First-principles data

RPBE on rescaled r2SCAN geometries gives a free-standing 2.95 nm thick (110) film of ruthenium aluminide (RuAl) (space group Pm-3m) (14 atomic layers) (remark: functionals differ widely on its moments) a largest atomic moment, m_max of 0.00 μB.